First-principles data

Task: estimate the PBEsol result for In2ZnTi (space group P4/mmm, no. 123) (remark: doubtful: differences from other cells or methods may come from unequal k-meshes, smearings or other settings).
Answer: bulk modulus 96 GPa

Q: What does r2SCAN give for Fe2MnSi (space group Fm-3m, no. 225) (-1.6% biaxial strain in the (110) plane)?
A: The N(E) within ~0.2 eV of EF is 0.777 states/eV per atom, the mean Fermi speed is 1.633 10⁵ m/s, the spin polarization ratio near the Fermi energy is 99.01 %, the largest single-site spin moment (m_max) is 2.745 Bohr magnetons, the energy difference ΔE with respect to the unstrained lattice is 7.228 meV atom⁻¹ and the average in-plane normal stress (+ tensile, − compressive) is -8.026 GPa.

Q: What does PBEsol give for CdBiS2I (space group C2/m)?
A: The formation energy is -0.56 eV atom⁻¹.

Task: estimate the PBEsol result for CoFeNbSi (space group F-43m, no. 216).
Answer: elastic modulus C12 204.4 GPa, elastic modulus C44 98.46 GPa, largest single-site spin moment (m_max) 1.113 Bohr magnetons, VRH Poisson's ratio 0.353, longitudinal wave speed cL in a polycrystal 6.582 km/s and shear sound speed (polycrystalline) 3.136 km/s

Q: What does Stillinger-Weber (force field) give for ordered Hg0.25Zn0.75S0.5Se0.5 (space group Pm, no. 6)?
A: The average volume per atom is 22.6 Å³ per atom.

Task: estimate the HSE06 result for Ga3BNAs3 (space group Amm2, no. 38).
Answer: formation energy -0.21 eV atom⁻¹

Q: What does HSE06 give for ThSrF6 (space group R-3, no. 148)?
A: The calculated Eg (direct) is 8.741 eV.

Task: estimate the HSE06+D3(BJ) result for Hf2TiO6 (space group P-3m1).
Answer: average volume per atom 12.8 Å³ per atom

Task: estimate the AM05 result for alpha-ThSi2-type lanthanum disilicide (space group I41/amd, no. 141).
Answer: N(E) within ~0.2 eV of EF 0.459 states/eV per atom

Task: estimate the HSE06 result for PdTa (space group P4/mmm, no. 123).
Answer: Debye temperature ΘD from the average sound velocity 303.0 K

Q: What does PBEsol give for AlPdO2 (space group R-3m, no. 166)?
A: The elastic modulus C33 is 651.5 GPa, the elastic modulus C44 is 53.40 GPa, the Drude plasma energy ħω_p averaged over directions is 3.990 eV, the Drude plasma frequency for light polarized in the basal plane is 4.826 eV, the Drude plasma energy ħω_p along the c axis is 1.085 eV and the direction-averaged ρλ is 22.89 10⁻¹⁶ Ω m².

Q: What does rev-vdW-DF2 give for Bi3AuNi (space group P21/m, no. 11)?
A: The average volume per atom is 24.8 Å³ per atom.